First-principles data

We ran DFT (r2SCAN) on Sr3Cu2O5 (010) (space group Immm, no. 71) (7.8 Å thick film) and found that its ionization energy is 3.77 eV.
When a neutral Mg-on-Ni antisite in MgY2Ni (space group P4/mmm) (32-atom cell, from the pure elements) is calculated with mBEEF (remark: doubtful: it includes the strain energy of another functional's geometry), the formation energy is 0.94 eV.